Calculated properties

ordered Ge0.8Si0.2 (space group C2/m, #12), neutral Si_Ge defect (site 2 of 4), cell size N_atoms = 30; r2SCANh; computed maximum gap around the Fermi energy: 1.261 eV; computed energy gap between occupied and unoccupied states: 1.261 eV [observed: undoped Ge0.8Si0.2 (alloy, Fd-3m): band gap 0.86 eV (single crystal)]
inverse perovskite LiSrH3 (space group Pm-3m), neutral H vacancy, 40-atom cell; DFT-PBEsol; computed maximum gap around the Fermi energy: 0.897 eV; computed energy gap between occupied and unoccupied states: 0.000 eV
ordered Mg0.5Hg0.5Se (space group P-4m2, #115), S_Se defect, 1 of 16 replaced; HSE06@PBE; computed maximum gap around the Fermi energy: 1.356 eV; computed energy gap between occupied and unoccupied states: 1.356 eV
Li3Cl2Br (space group P3m1); DFT-HSE06; computed maximum gap around the Fermi energy: 6.239 eV; computed energy gap between occupied and unoccupied states: 6.239 eV
GaAlPAs (space group Pmm2), Se substituting for P, 25% Se; AM05; computed maximum gap around the Fermi energy: 0.831 eV; computed energy gap between occupied and unoccupied states: 0.000 eV
Al4As5Ga2P (space group Cm, #8), Sb_As defect (site 1 of 5), 1 of 15 replaced; HSE06@PBE; computed maximum gap around the Fermi energy: 1.734 eV; computed energy gap between occupied and unoccupied states: 1.734 eV
ordered Mg0.5Cd0.5SnO3 (space group R3, #146), Cu_Mg defect, 1 of 4 replaced; DFT-PBE; computed maximum gap around the Fermi energy: 0.589 eV; computed energy gap between occupied and unoccupied states: 0.000 eV
ordered HfS1.5Se0.5 (space group P3m1, #156), at a (0001) biaxial strain of -1.5%; PBE+D3(BJ); computed maximum gap around the Fermi energy: 0.255 eV; computed energy gap between occupied and unoccupied states: 0.255 eV